Calculated properties

crystal; symmetry; case; theory; remark; result
thortveitite-type Sc2Si2O7; -; -; GGA-PBEsol; -; static dielectric constant κ 10.4
Ag2CuAl6; Immm; -; r²SCAN+rVV10; -; density of states within about 0.2 eV of the Fermi energy 0.280 states/eV per atom
KAlTe2; Immm; -; AM05; doubtful: it includes the strain energy of another functional's geometry; ΔE relative to C2/c 48.62 meV/atom
orthorhombic C2N2Te3; Pnma, #62; -; HSE06+D3(BJ); -; calculated lowest direct bandgap 2.308 eV
tetragonal HgMg4S5; I-4, #82; -; r2SCAN meta-GGA; -; m_e* 0.32 m₀
tetragonal PbZrO3; P4mm, #99; in the unit cell of PbSnO3; r2SCAN meta-GGA; -; m_e* 0.31 m₀
CaGaSbS; R3m; -; HSE06 hybrid DFT; -; volume 30.7 Å³ per atom
rhombohedral Al4P3As; R3m, #160; -; TASK; -; hole eff. mass (directional harmonic avg.) 0.396 m₀
Cs2CAs2; I4/mmm; -; HSE06 hybrid DFT; -; calculated band gap 1.98 eV
Sr3HgSb2O9; P-3m1; -; PET-OMat-S (machine-learned potential); without LO-TO splitting; highest optical phonon frequency at Γ 736 cm-1
monoclinic YHO2; P21/m, #11; -; HSE06+BSE; -; RI at 589 nm (incl. excitons) 1.969
monoclinic Cu2MnSiS3Se; Cm, #8; -; DFT-LDA; -; maximum local spin moment 4.105 μ_B